tetragonal Au1 F6 Hf1 In1 (P-42m, No. 111)
functional: r2SCAN
ΔH_f: -2.95 eV/atom

orthorhombic Ga1 O4 Ru1 (Pnc2, No. 30)
functional: r2SCAN
ΔH_f: -1.46 eV/atom

hexagonal Fe3 Li1 O9 Pt2 (P63/mcm, No. 193)
functional: r²SCAN+U
ΔH_f: -1.33 eV/atom

ScC3Bi4 (R3m)
functional: r²SCAN+rVV10
ΔH_f: -0.15 eV/atom

K2NiC25N(PF6)F4 (P1)
functional: r²SCAN+rVV10
ΔH_f: -0.92 eV/atom

tetragonal Cr1 N1 V1 (P4/nmm, No. 129)
functional: r2SCAN
ΔH_f: -0.83 eV/atom

orthorhombic Mn1 Ru3 (Pmmn, No. 59)
functional: r2SCAN
ΔH_f: -0.01 eV/atom

triclinic O6 Ti1 Y3 (P-1, No. 2)
functional: r²SCAN+U
ΔH_f: -3.74 eV/atom

V3PdSb3 (P21/c)
functional: r²SCAN+rVV10
ΔH_f: -0.30 eV/atom

orthorhombic B1 Mo3 (Cmcm, No. 63)
functional: r2SCAN
ΔH_f: -0.18 eV/atom

Zn2MoSiN4 (P1)
functional: r2SCAN
ΔH_f: -0.53 eV/atom

triclinic Mo1 O7 Sc1 V1 (P-1, No. 2)
functional: r²SCAN+rVV10
ΔH_f: -2.72 eV/atom

orthorhombic Co3 P3 V1 (Pbam, No. 55), treated as non-magnetic
functional: r²SCAN+rVV10
ΔH_f: -0.54 eV/atom

orthorhombic O12 S2 Ti3 (Cccm, No. 66)
functional: r²SCAN+U+rVV10
ΔH_f: -2.35 eV/atom

triclinic N5 Nb1 Sc2 Zr1 (P-1, No. 2), treated as non-magnetic
functional: r2SCAN
ΔH_f: -1.74 eV/atom

monoclinic Hf2 Nb2 O13 Sn4 (P21, No. 4)
functional: r2SCAN
ΔH_f: -2.54 eV/atom